Calculated properties

Calculations on orthorhombic GeSiVZr (Pmm2) (at 10 GPa) with DFT (PBEsol) yield a density of states within about 0.2 eV of the Fermi level of 0.523 states/eV per atom.

Calculations on osbornite (NTi) with optB86b-vdW yield a density of states within about 0.2 eV of the Fermi level of 0.414 states/eV per atom and a mean Fermi velocity of 7.114 10⁵ m/s.

With DFT-LDA, we obtain for CaF2-type NiSi2 (+1% uniaxial deformation along [111]) a density of states within about 0.2 eV of the Fermi level of 0.288 states/eV per atom, a mean Fermi velocity of 6.690 10⁵ m/s, an energy relative to the unstrained cell of 0.922 meV/atom and a uniaxial stress, positive in tension of 2.228 GPa.

Calculations on orthorhombic rubidium copper sulfide Rb2Cu3S4 (Fmmm) with r2SCAN meta-GGA yield a density of states within about 0.2 eV of the Fermi level of 0.863 states/eV per atom.